Calculated properties

a single Ru adatom on monolayer h-BN under 3% of biaxial tension; HSE06//r2SCAN+rVV10 (remark: the same calculation in r2SCAN+rVV10 missed its lab check on barriers); lowest hopping diffusion barrier 0.374 eV
gaseous YCl3(SMe2), name: trichloro(dimethyl sulfide)yttrium; G0W0@ωB97X-D3(BJ)//ωB97X-D3(BJ) (remark: not checked against measurements); binding energy of occupied level 1, counted from the highest, with levels of like energy grouped 11.0 eV; binding energy of occupied level 2, counted from the highest, with levels of like energy grouped 11.2 eV; binding energy of occupied level 3, counted from the highest, with levels of like energy grouped 11.4 eV; binding energy of occupied level 4, counted from the highest, with levels of like energy grouped 12.0 eV; binding energy of occupied level 5, counted from the highest, with levels of like energy grouped 12.4 eV; binding energy of occupied level 6, counted from the highest, with levels of like energy grouped 13.1 eV